When InSb (F-43m) with Se replacing 3.12% of the Sb atoms (4.5×10²⁰ cm⁻³) (periodic doping, neutral charge state, lattice vectors held at pristine r2SCAN+rVV10 values, SOC off) is calculated with TASK on r2SCAN geometries (remark: the same calculation in HSE06 missed its lab check; the sampled k-points may miss some valleys), the optical effective mass of the electrons is 0.209 m_e and the unscreened plasma energy is 1.72 eV.